DFT results

Compound & Space group & System & Method & Remark & Result \\
\hline
monoclinic zirconium(IV) oxide & - & Mg_Zr-Ta_Zr, charge 0, spin 1/2, about C1 symmetry, nucleus: Mg with 6 O at 2.08 to 2.24 Å, part of the defect, 2.18 Å from the atom with the most spin & PBEsol on HSE06 geometries & this charge is never the stable one; the isotropic part lacks core polarization & ²⁵Mg isotropic hyperfine coupling constant 2.10 MHz; axial component b of the ²⁵Mg hyperfine tensor (A∥ = A_iso + 2b) -0.19 MHz \\
α-cristobalite SiO2(101) slab with single (Q3) silanols at a coverage of 4.9 nm⁻² & - & C atom (in C6H17HfN2S; bonded to 3 H and C; one of 2 alike) of the adsorbed product of the step O-Hf(NEtMe)3* + H2S → O-Hf(NEtMe)2(SH)* + HNEtMe (earlier: Hf(NEtMe)4 binds at O-H and loses NEtMe as HNEtMe), coverage 0.61 per nm² & PBEsol ΔSCF on r2SCAN+rVV10 geometries & not checked against measurements; the product may have lower forms & shift in C 1s binding energy from that of C bonded to 3 H and another C in tetrakis(ethylmethylamino)hafnium vapour -0.41 eV \\
bixbyite In2O3 & Ia-3 & Sr on In's site, on the 8a site with 6 O neighbours at a mean 2.18 Å, with the pure elements as reservoirs & HSE06 & not checked against measurements & defect formation energy with EF halfway between the VBM and CBM -0.20 eV; favored charge state for the Fermi level at the gap center -1 e; E_f(q = +1, EF = E_VBM) -0.70 eV; E_f(q = -1, EF = E_VBM) 1.11 eV \\
ZrO2:Lu (Pca2₁, 6.25% cation-site substitution, 1.56% of O sites vacant for charge balance) & - & (001) film at -2% biaxial strain, one quasi-random Zr30Lu2O63 cell, uniform polarization reversal through the tetragonal structure & LDA & the same calculation in r2SCAN+rVV10 missed its lab check; real films switch at far lower fields & intrinsic Ec from the steepest slope of the path (forward) 10.2 MV/cm; homogeneous-switching coercive field from the path's steepest slope, backward 9.9 MV/cm \\
P63mc AlN containing 1.3×10²¹ cm⁻³ of Te_N substitutional defects (2.78% of N sites) & - & periodic array of neutral dopants, at the undoped r2SCAN lattice, site symmetry m, no spin-orbit coupling & LAK on r2SCAN geometries & not checked against measurements; the valence band edge is ill-defined & minority-spin VB edge shift (doped − undoped), lowest split level -0.239 eV; minority-spin spectral weight of the lowest level of the split valence band edge 63 %; doping-induced shift of the second-lowest level of the split valence band edge (minority spin) 0.537 eV; minority-spin spectral weight of the second-lowest VBM sublevel 30 % \\
rhombohedral perovskite lanthanum aluminium oxide & - & Mg_Al-Sr_La, in its lowest form at each charge & HSE06 & rough, as the host's stress is far from linear; the pair may not be bound; not checked against measurements & hydrostatic strain-induced shift in formation energy for charge state q = -2 at ΔV/V = -1.5%, with EF at the valence band maximum 153 meV; hydrostatic strain-induced shift in formation energy for charge state q = -2 at ΔV/V = +1.5%, with EF at the valence band maximum -155 meV; strain-induced shift in formation energy under +2% in-plane biaxial strain on (001), q = -2, EF = E_VBM -486 meV; E_form(ε = -1%) − E_form(ε = 0), uniaxial σ ∥ [100], q = -2, EF = EV, lowest-energy orientation -133 meV; E_form(ε = +1%) − E_form(ε = 0), uniaxial σ ∥ [100], q = -2, EF = EV, lowest-energy orientation -114 meV \\
the reaction BH3* → BH2* + H* on Ir(111) precovered with 1.9 hfac per nm² & - & 1.61 nm² cell, hfac: hexafluoroacetylacetonate & optB88-vdW//rev-vdW-DF2 & not checked against measurements & ΔE of reaction with adsorbates at infinite separation 0.04 eV \\
Ge vacancy near the SiO2/Si0.5Ge0.5(001) interface (Si0.5Ge0.5 strained to Si) & - & 2.1 Å into the Si0.5Ge0.5 from interface 1, at a site bonded to 2 Ge + 2 Si & r2SCAN & one site in one model; shallow levels aren't counted; the defect moves or rebonds away from this site; includes a wider rearrangement of the stack; the carrier is trapped on other atoms nearby; its rebonding leaves an atom further out short of a bond & stable charge state at the VBM of Si0.5Ge0.5 0.00 e; stable charge state at the CBM of Si0.5Ge0.5 -2 e \\
amorphous In-Zn oxide (In:Zn = 1:2) & - & O atom (bonded to 2 In and 2 Zn; 3.35 Å from the defect) at an O vacancy holding one H (charge -1; as H on metal; the missing O was bonded to 4 Zn; nearest metals Zn at 1.8 Å, Zn at 1.8 Å, Zn at 2.0 Å, Zn at 2.1 Å and Zn at 2.9 Å) & HSE06 on r2SCAN geometries & such values missed their lab check; a learned potential made the glass; it may ionize in a larger cell; metals trap two of the electrons, and in HSE06 such forms are almost never as stable as charge +1; the sign means little, as η is near 1 & ¹⁷O quadrupolar coupling constant C_Q -2.15 MHz \\
HfO2 on (001)-oriented Si & - & O atom (bonded to 3 Hf at 2.04 to 2.07 Å; 2.6 Å from the defect's centre; 3.6 Å into the amorphous HfO2 from the interface) at an O vacancy (charge 0; 5.3 Å into the amorphous HfO2 from the interface) in a stack & PBEsol ΔSCF on HSE06 geometries & atoms' shifts narrowly missed their lab check; one small model of the interface & EB(O 1s, with defect) − EB(O 1s, same atom without defect) 0.07 eV; initial-state component of the O 1s CLS vs. the same atom in the defect-free cell 0.14 eV; ΔEB^final(O 1s), screening term only, vs. the same atom without the defect -0.07 eV \\
O out-diffusion at the N-terminated ε-TaN(10-11) surface & - & 1.2 O atoms/nm², from its most stable site up to 2.15 Å deep to that on the surface & rev-vdW-DF2 & not checked against measurements; metastable, as a structure with a displaced host atom lies lower & effective barrier for the overall process, ZPE not included 0.17 eV; barrier zero-point correction ΔZPE -0.02 eV; attempt frequency ν0 (T = 300 °C) 7.7e+12 s⁻¹ \\
clean Ag(111) & - & ordered monolayer of the carboxylic acid C12H25NO2 (R-COOH → RCOO* + ½ H2, R = 11-aminoundecyl), 3.97 molecules per nm², 2 per cell & BEEF-vdW on rev-vdW-DF2 geometries & not checked against measurements & energy change per molecule on reaction of the gas with the uncoated surface (negative if energy is released) -0.67 eV; Φ_bare 4.64 eV \\